compound; space group; system; functional; remark; result
pristine Cu(111); -; one impact of a neutral 25 eV Kr atom, 0° off-normal, 0 K slab, initial line of flight 0.71 and 1.90 Å from two Cu atoms of the top layer, depth z positive into the slab from the outermost host atom; r²SCAN molecular dynamics; one trajectory, not a mean; instantaneous slab kinetic energy (t = 397.5 fs) 4.61 eV
H3PO4-aided aqueous reaction of water with the SiO2 model cluster Si(OH)3-OSi(OH)F2 that breaks the Si–O bond; -; 1 M etchant, 3 more waters treated explicitly, associative channel; ωB97M-V/SMD//B3LYP-D4; this method missed its lab check; "log10(k_Eyring/s⁻¹) per bond at 25 °C with 1 mol/L etchant -0.1; log_10 of the second-order transition-state theory rate constant per bond in M⁻¹ s⁻¹ (25 °C, dilute limit) 0.2"
diamond-cubic Ge; Fd-3m; Pt on Ge's site, at the measured lattice, charge -1, spin 1/2, about Cs symmetry, nucleus: Ge with 4 Ge at 2.45 Å, 6.26 Å from the atom with the most spin, mean of 2 alike; r²SCAN on HSE06 geometries; "sensitive to the k-mesh; rough, as it's sensitive to the k-mesh; the isotropic part lacks core polarization"; "⁷³Ge Fermi contact hyperfine interaction -6.86 MHz; ⁷³Ge axial hyperfine parameter b (defined by A∥ = a + 2b) -0.70 MHz"
the gas-phase protolysis Ta(NH2)3I2 + NH3 → Ta(NH2)4I + HI; -; -; PW6B95-D3(BJ)//ωB97X-D3(BJ); the same calculation in ωB97M-V missed its lab check on transition metals' reaction enthalpies; enthalpy change of the reaction at 298 K 54.7 kJ mol⁻¹